| compound | symmetry | system | method | remark | result |
|---|---|---|---|---|---|
| HfBeSi | I41md, No. 109 | - | r²SCAN+rVV10 | - | density 8.53 g/cm³; energy above competing phases 7 meV/atom; cohesive energy 5.82 eV/atom; states at Fermi level 0.06 per eV per atom |
| Tc2IrN | P-6m2, No. 187 | - | r²SCAN | - | bulk modulus 367 GPa |
| Ca6La6ScGa6Al6Hf6SbO48 | P1 | (1-10) surface | r²SCAN | perhaps lowered by a distortion | surface energy 1.40 J/m2 |
| InSb3O6 | C2, No. 5 | (22-1) slab | r²SCAN+rVV10 | may be polar | surface energy 0.80 J/m2 |
| KNbSi2O7 | P4bm | - | r²SCAN | - | net moment 0.00 μB/atom |
| IrPtP3S | P21 | - | r²SCAN | - | net moment 0.00 μB/atom |
| Mo3B2S9 | P-62m | - | r²SCAN+rVV10 | - | density 3.91 g/cm³; energy above competing phases 31 meV/atom; cohesive energy 4.94 eV/atom |
| Cu3SeS2 | Imm2, No. 44 | - | r²SCAN | - | spin polarisation of the current, negative for the minority spin 0.00 %; lowest plasma frequency of any direction 4.63 eV; highest plasma frequency of any direction 5.55 eV; resistivity times mean free path 9.5 10⁻¹⁶ Ω m²; resistivity times mean free path, along the best axis 8.3 10⁻¹⁶ Ω m²; resistivity times mean free path, along the worst axis 11.1 10⁻¹⁶ Ω m² |